Calculated properties

1. TiO in P-62m: r2SCAN superconducting Tc for a Coulomb pseudopotential of 0.10 0.00 K, superconducting Tc for a Coulomb pseudopotential of 0.16 0.00 K